First-principles data

[DFT (r2SCAN)] CeMgPt (P-62m): width of hyperbolic range = 0.00 eV